DFT results

Compound, Space group, System, Method, Result
monoclinic S4 Se2 W3, "Cm, #8", "neutral tungsten on the selenium site (site 2 of 2), cell size N_atoms = 27", DFT-PBE, net spin magnetic moment per cell 2 μ_B; maximum local spin moment 1.983 μ_B
triclinic Ge1 Mo1 Si5 W2, "P1, #1", -, r2SCAN+SOC, electronic DOS in a window of about ±0.4 eV centered on the Fermi energy 0.112 states/eV per atom